Computed values

At the r2SCAN+U and HSE06 level, CaVP2O7 (P-1) shows a strongest infrared line of 1134 cm-1, a strongest infrared line's intensity of 1156 km/mol, a total infrared intensity of 7430 km/mol and a highest polar longitudinal frequency of 1240 cm-1.
At the r2SCAN+rVV10 and r2SCAN level, orthorhombic La<sub>2</sub>ZrSe<sub>5</sub> (Pnma) shows a strongest infrared line of 177 cm-1, a strongest infrared line's intensity of 453 km/mol, a total infrared intensity of 2797 km/mol and a highest polar longitudinal frequency of 249 cm-1.
At the r2SCAN+rVV10 and r2SCAN level, La4N2Te3 (Pnma) shows a strongest infrared line of 321 cm-1, a strongest infrared line's intensity of 2738 km/mol, a total infrared intensity of 9508 km/mol and a highest polar longitudinal frequency of 542 cm-1.
At the DFT-r2SCAN level, wurtz-stannite Li<sub>2</sub>CdSnS<sub>4</sub> shows a strongest infrared line of 350 cm-1, a strongest infrared line's intensity of 417 km/mol, a total infrared intensity of 2535 km/mol and a highest polar longitudinal frequency of 418 cm-1.
At the r2SCAN+rVV10 and r2SCAN level, monoclinic Mg<sub>2</sub>HgTe<sub>3</sub> (Cc) shows a strongest infrared line of 247 cm-1, a strongest infrared line's intensity of 256 km/mol, a total infrared intensity of 1344 km/mol and a highest polar longitudinal frequency of 280 cm-1.
At the r2SCAN+rVV10 and r2SCAN level, triclinic SeF (P1) shows a strongest infrared line of 489 cm-1, a strongest infrared line's intensity of 160 km/mol, a total infrared intensity of 451 km/mol and a highest polar longitudinal frequency of 687 cm-1.
At the DFT-r2SCAN level, Ca3ZnO4 (Pmn21) shows a strongest infrared line of 250 cm-1, a strongest infrared line's intensity of 1456 km/mol, a total infrared intensity of 4622 km/mol and a highest polar longitudinal frequency of 611 cm-1.
According to r2SCAN+U and HSE06, monoclinic Ca<sub>2</sub>MnHfO<sub>6</sub> (P2<sub>1</sub>/c) has a strongest infrared line of 550 cm-1, a strongest infrared line's intensity of 1585 km/mol, a total infrared intensity of 12767 km/mol and a highest polar longitudinal frequency of 766 cm-1.
According to DFT-r2SCAN, CuHgSeCl (Pbam) has a strongest infrared line of 261 cm-1, a strongest infrared line's intensity of 82.7 km/mol, a total infrared intensity of 395 km/mol and a highest polar longitudinal frequency of 279 cm-1.
At the r2SCAN+rVV10 and r2SCAN level, monoclinic ReO<sub>3</sub>F (P2/c) shows a strongest infrared line of 600 cm-1, a strongest infrared line's intensity of 606 km/mol, a total infrared intensity of 2275 km/mol and a highest polar longitudinal frequency of 1065 cm-1.
According to DFT-r2SCAN, rhombohedral Cs<sub>2</sub>Zr(IO<sub>3</sub>)<sub>6</sub> (R-3) has a strongest infrared line of 667 cm-1, a strongest infrared line's intensity of 9414 km/mol, a total infrared intensity of 20667 km/mol and a highest polar longitudinal frequency of 836 cm-1.
At the r2SCAN and HSE06 level, triclinic CuMoO<sub>4</sub> (P-1) shows a strongest infrared line of 713 cm-1, a strongest infrared line's intensity of 1339 km/mol, a total infrared intensity of 5663 km/mol and a highest polar longitudinal frequency of 1004 cm-1.
At the r2SCAN+rVV10 and HSE06 level, monoclinic (O<sub>2</sub>)SnF<sub>5</sub> (C2) shows a strongest infrared line of 621 cm-1, a strongest infrared line's intensity of 324 km/mol, a total infrared intensity of 2242 km/mol and a highest polar longitudinal frequency of 1804 cm-1.
According to DFT-r2SCAN, rhombohedral Zn<sub>2</sub>ScSbO<sub>6</sub> (R3) has a strongest infrared line of 412 cm-1, a strongest infrared line's intensity of 2834 km/mol, a total infrared intensity of 8260 km/mol and a highest polar longitudinal frequency of 732 cm-1.
At the r2SCAN and HSE06 level, monoclinic CuP<sub>2</sub>O<sub>6</sub> (C2/c) shows a strongest infrared line of 1232 cm-1, a strongest infrared line's intensity of 1967 km/mol, a total infrared intensity of 6797 km/mol and a highest polar longitudinal frequency of 1357 cm-1.
According to DFT-r2SCAN, hexagonal Cs<sub>2</sub>S<sub>2</sub>O<sub>6</sub> (P6<sub>3</sub>mc) has a strongest infrared line of 1225 cm-1, a strongest infrared line's intensity of 1910 km/mol, a total infrared intensity of 3516 km/mol and a highest polar longitudinal frequency of 1270 cm-1.